| Crystal | Case | Functional | Remark | Bader charge of B (at the easiest hop's saddle) [e] | Bader volume of B (at the easiest hop's saddle) [Å³] | Magnetic moment of B (at the easiest hop's saddle) [μB] | Distance from B to its nearest atom (at the easiest hop's saddle) [Å] |
|---|---|---|---|---|---|---|---|
| an extra B atom in amorphous W36Si14N50 | relaxed from the largest voids, mean over sites | r²SCAN | a learned potential made the glass | 1.03 | 5.6 | 0 | 1.53 |